1. S4Se2Sn3, 2D slab: r²SCAN formation enthalpy -0.5 eV per atom
2. Al4GaIn2P7 [Imm2], neutral In monovacancy (V_{In}), 28-atom supercell: PBEsol largest local spin magnetic moment μ_spin 0.263 μB